First-principles data

* monoclinic Rh₄InSb₃ (Pm, no. 6): r²SCAN avg. Bader vol. (Rh) 18.2 Å³, avg. Bader vol. (In) 17.3 Å³, avg. Bader vol. (Sb) 19.5 Å³
* monoclinic AgTe (C2/m, no. 12): r2SCAN+rVV10 avg. Bader vol. (Ag) 20.2 Å³, avg. Bader vol. (Te) 30.5 Å³
* triclinic C₁₃H₆S₁₂ (P1̄, no. 2): r2SCAN+rVV10 avg. Bader vol. (C) 9.8 Å³, avg. Bader vol. (H) 6.2 Å³, avg. Bader vol. (S) 24.7 Å³
* orthorhombic BaEr₂CoO₅ (Pnma, no. 62): r2SCAN+U avg. Bader vol. (Ba) 22.4 Å³, avg. Bader vol. (Er) 12.2 Å³, avg. Bader vol. (Co) 9.6 Å³, avg. Bader vol. (O) 12.9 Å³
* hexagonal PtSn: r²SCAN avg. Bader vol. (Pt) 22.2 Å³, avg. Bader vol. (Sn) 18.4 Å³
* triclinic C₁₈H₄₆Cl₂N₂O₂Si₂ (P1̄, no. 2): r2SCAN+rVV10 avg. Bader vol. (N) 10.0 Å³, avg. Bader vol. (H) 6.7 Å³, avg. Bader vol. (Si) 4.0 Å³, avg. Bader vol. (C) 9.8 Å³, avg. Bader vol. (O) 16.0 Å³, avg. Bader vol. (Cl) 35.8 Å³
* monoclinic TlPmGeS₄ (P2₁/m, no. 11): r2SCAN+rVV10 avg. Bader vol. (Tl) 30.0 Å³, avg. Bader vol. (Pm) 18.5 Å³, avg. Bader vol. (Ge) 11.9 Å³, avg. Bader vol. (S) 28.9 Å³
* rhombohedral CaAg₂Au₄Ga (R3̄m, no. 166): r²SCAN avg. Bader vol. (Ca) 12.1 Å³, avg. Bader vol. (Ag) 17.5 Å³, avg. Bader vol. (Au) 22.1 Å³, avg. Bader vol. (Ga) 13.0 Å³